First-principles data

When Mn4CaSi5O15 [P-1] is calculated with HSE06, the largest sphere-integrated Mn moment magnitude is 4.26 μB.
When URb2Br2Cl4 [C2/m] is calculated with HSE06, the largest sphere-integrated U moment magnitude is 1.87 μB.
We ran HSE06 on the cesium barium uranium oxide Cs2BaU2O7 [I4/mmm] and found that its largest sphere-integrated U moment magnitude is 0.83 μB.
When the rubidium lithium manganese chloride Rb3LiMn2Cl8 [P-3m1] is calculated with HSE06, the largest sphere-integrated Mn moment magnitude is 4.28 μB.
We ran HSE06 on CoCuBrCl3 [P1] and found that its largest sphere-integrated Co moment magnitude is 2.62 μB, its largest sphere-integrated Cu moment magnitude is 0.65 μB, its largest sphere-integrated Br moment magnitude is 0.12 μB and its largest sphere-integrated Cl moment magnitude is 0.11 μB.
We ran HSE06 on Cu2SbBr6 [C2/m] and found that its largest sphere-integrated Cu moment magnitude is 0.30 μB and its largest sphere-integrated Br moment magnitude is 0.10 μB.
When the cesium thallium vanadium bromide Cs3Tl3VBr8 [R-3m] is calculated with HSE06, the largest sphere-integrated V moment magnitude is 2.64 μB.
When the gallium vanadium oxide GaV2O6 [P4_2nm] is calculated with HSE06, the largest sphere-integrated V moment magnitude is 0.79 μB.
We ran HSE06 on CoTa2F12 [P-1] and found that its largest sphere-integrated Co moment magnitude is 2.66 μB.
When HgNbBr6 [C2/m] is calculated with HSE06, the largest sphere-integrated Nb moment magnitude is 0.62 μB.
When the lithium barium vanadium chloride LiBaVCl6 [P312] is calculated with HSE06, the largest sphere-integrated V moment magnitude is 1.76 μB.
When the cesium tin molybdenum fluoride CsSn2MoF8 [P-1] is calculated with HSE06, the largest sphere-integrated Mo moment magnitude is 1.76 μB.